When NiRhPt (I4mm) is calculated with DFT-r2SCAN, the states at Fermi level with spin-orbit coupling is 1.07 per eV per atom and the cohesive energy with spin-orbit coupling is 5.03 eV/atom.

When Rh4CuZn3 (I4/mmm) is calculated with DFT-r2SCAN, the interband ε2 (3 eV) is 12 and the interband ε2 (5 eV) is 5.0.

When apatite-type Sr5V3O12F is calculated with DFT-r2SCAN, the electron density of states mass is 20 m_e, the effective density of conduction states at 300 K is 2.2e+21 per cm³, the distance to the next conduction band is 0.00 eV, the hole mass is 34 m_e, the hole density of states mass is 18 m_e and the effective density of valence states at 300 K is 2e+21 per cm³.

When CrSi4O10 (P-1) is calculated with r2SCAN+U, the elastic constant (C44) is 35.4 GPa, the elastic constant (C55) is 27.8 GPa, the elastic constant (C66) is 21.5 GPa, the elastic constant (C14) is 2.9 GPa, the elastic constant (C15) is 1.2 GPa and the elastic constant (C16) is -20.3 GPa.

When Sc2O2Se (P-3m1) is calculated with DFT-r2SCAN, the volume is 14.3 Å³/atom.

When NiCoCr4S8 (F-43m) is calculated with DFT-HSE06, the calculated band gap is 1.37 eV.

We ran DFT-r2SCAN on La6Co2Ru (C2/m) and found that its plasma frequency is 2.30 eV, its rms Fermi velocity is 2.84 ×10⁵ m/s, its resistivity times mean free path is 28.5 ×10⁻¹⁶ Ω m², its lowest plasma frequency is 2.05 eV, its highest plasma frequency is 2.43 eV and its resistivity times mean free path along best axis is 26.1 ×10⁻¹⁶ Ω m².

We ran DFT-r2SCAN on Cu5Ge4 (C2) and found that its plasma frequency is 5.33 eV, its rms Fermi velocity is 6.76 ×10⁵ m/s, its resistivity times mean free path is 12.7 ×10⁻¹⁶ Ω m², its lowest plasma frequency is 4.73 eV, its highest plasma frequency is 5.74 eV and its resistivity times mean free path along best axis is 11.4 ×10⁻¹⁶ Ω m².